Computed values

Within ωB97M-V//ωB97X-D3(BJ), gaseous Rh(MeCp)2 (name: bis(methylcyclopentadienyl)rhodium) (remark: not checked against measurements) is found to have a vertical ionisation energy (VIE) of 4.84 eV and an adiabatic ionisation energy of 4.63 eV.
Within r2SCAN-D4//ωB97X-D3(BJ), gaseous AlMeBr (name: bromo(methyl)aluminium) (remark: not checked against measurements) is found to have a vertical ionisation energy (VIE) of 7.82 eV, a VEA of 1.01 eV, an electron affinity (adiabatic) of 1.42 eV and a VDE (anion) of 1.80 eV.
Within CCSD(T)//ωB97X-D3(BJ), gaseous SiMe2(NC4H8) (name: dimethyl(pyrrolidino)silicon) (remark: not checked against measurements) is found to have a vertical ionisation energy (VIE) of 6.33 eV, an adiabatic ionisation energy of 5.30 eV, a VEA of 0.33 eV, an electron affinity (adiabatic) of 0.92 eV and a VDE (anion) of 1.66 eV.
Within B2GP-PLYP-D3(BJ)//ωB97X-D3(BJ), gaseous WF5 (name: tungsten pentafluoride) (remark: not checked against measurements) is found to have a vertical ionisation energy (VIE) of 9.43 eV, an adiabatic ionisation energy of 8.99 eV, a VEA of 1.57 eV, an electron affinity (adiabatic) of 2.27 eV and a VDE (anion) of 3.11 eV.
gaseous Se(SiMe3)2 (name: bis(trimethylsilyl)selenium) was studied in B2GP-PLYP-D3(BJ)//ωB97X-D3(BJ) (remark: not checked against measurements), where its vertical ionisation energy (VIE) equals 8.24 eV and its adiabatic ionisation energy equals 7.85 eV.
Within CCSD(T)//ωB97X-D3(BJ), gaseous SOCl (name: chlorooxosulfur) (remark: not checked against measurements) is found to have a vertical ionisation energy (VIE) of 9.60 eV, an adiabatic ionisation energy of 9.46 eV and a VEA of 1.49 eV.
gaseous HfOCl (name: chlorooxohafnium) was studied in PBE0-D3(BJ)//ωB97X-D3(BJ) (remark: not checked against measurements), where its vertical ionisation energy (VIE) equals 7.85 eV, its adiabatic ionisation energy equals 7.71 eV, its VEA equals 1.76 eV, its electron affinity (adiabatic) equals 1.79 eV and its VDE (anion) equals 1.91 eV.
Within ωB97M-V//ωB97X-D3(BJ), gaseous MoBr (name: molybdenum monobromide) (remark: not checked against measurements; includes a large, rough spin-orbit shift) is found to have a vertical ionisation energy (VIE) of 7.99 eV and an adiabatic ionisation energy of 7.95 eV.
Within ωB97M-V//ωB97X-D3(BJ), gaseous WO(OH) (name: hydroxooxotungsten) (remark: not checked against measurements) is found to have a vertical ionisation energy (VIE) of 8.76 eV, an adiabatic ionisation energy of 8.08 eV and a VEA of 1.48 eV.
gaseous SnEt2Cl2 (name: dichlorodiethyltin) was studied in B2GP-PLYP-D3(BJ)//ωB97X-D3(BJ) (remark: not checked against measurements), where its vertical ionisation energy (VIE) equals 9.76 eV, its adiabatic ionisation energy equals 9.07 eV, its electron affinity (adiabatic) equals 1.08 eV and its VDE (anion) equals 2.70 eV.
gaseous Ph (name: phenyl radical) was studied in r2SCAN-D4//ωB97X-D3(BJ) (remark: not checked against measurements), where its vertical ionisation energy (VIE) equals 9.12 eV, its VEA equals 0.41 eV and its VDE (anion) equals 1.21 eV.
gaseous SnMe3(OSiH3) (name: trimethyl(siloxo)tin) was studied in r2SCAN-D4//ωB97X-D3(BJ) (remark: not checked against measurements), where its vertical ionisation energy (VIE) equals 9.10 eV and its adiabatic ionisation energy equals 8.66 eV.
gaseous GaHMe2 (name: hydridodimethylgallium) was studied in r2SCAN-D4//ωB97X-D3(BJ) (remark: this method's mean absolute error is over its lab check's limit), where its vertical ionisation energy (VIE) equals 9.59 eV.
Within ωB97M-V//ωB97X-D3(BJ), gaseous MgF (name: magnesium monofluoride) (remark: not checked against measurements) is found to have a vertical ionisation energy (VIE) of 7.81 eV, an adiabatic ionisation energy of 7.76 eV, a VEA of 1.37 eV, an electron affinity (adiabatic) of 1.41 eV and a VDE (anion) of 1.45 eV.
gaseous Mo(C6H6)2 (name: bis(benzene)molybdenum) was studied in r2SCAN-D4//ωB97X-D3(BJ) (remark: not checked against measurements), where its vertical ionisation energy (VIE) equals 5.30 eV and its adiabatic ionisation energy equals 5.33 eV.
gaseous SO2Cl2 (name: sulfuryl chloride) was studied in PBE0-D3(BJ)//ωB97X-D3(BJ) (remark: not checked against measurements), where its vertical ionisation energy (VIE) equals 12.04 eV, its adiabatic ionisation energy equals 11.65 eV, its VEA equals 0.96 eV and its VDE (anion) equals 4.38 eV.